DFT results

PET-OMAD-S (machine-learned potential) run on AgY3Zn2 (space group P-3m1) finished: bulk modulus = 64 GPa